DFT results

Calculations on ZnAl3 (#221) with DFT (r2SCAN) yield a bulk modulus of 89 GPa. With r2SCAN+rVV10, we obtain for SnP (#58) a net magnetization of 0.00 μB per atom. With r2SCAN+rVV10 with independent particles and HSE06's gap, where absorption reaches 1 per μm, we obtain for Mg3P16Te3 (#31) an optical absorption edge taken at α = 1 μm⁻¹ of 1.10 eV. Calculations on MgAl2Se4 (I-4) with r2SCAN+rVV10 yield an E_form of -1.15 eV per atom. Calculations on rhombohedral GeTe (carriers: holes) with a model fitted to full electron-phonon transport (PBEsol, on bands fitted to HSE06's, with spin-orbit coupling) (remark: not converged) yield a maximum p-type power factor (direction-averaged, from a model fitted to full matrix elements) of 66 μW/(cm K²). Calculations on TlGaO2 (#46) (carriers: electrons) with hybrid DFT (HSE06) yield a smallest principal electron effective mass (HSE06) of 0.40 m0, an effective mass m* of electrons along the axis of largest mass from the HSE06 hybrid functional of 0.58 m0, an n-type DOS effective mass m_d* at the HSE06 level of 0.80 m0, an assured electron DOS mass m_de calculated with the HSE06 hybrid functional of 0.80 m0, an electron complexity factor (HSE06) of 2.1 and an assured n-type complexity factor calculated with the HSE06 hybrid functional of 2.1. Calculations on Ta2Ni3Si (#194) with DFT (r2SCAN) yield an E_form of -0.51 eV per atom. With hybrid DFT (HSE06), we obtain for Na2MgNb4O8 (#13) a mean atomic volume of 10.9 Å³ per atom.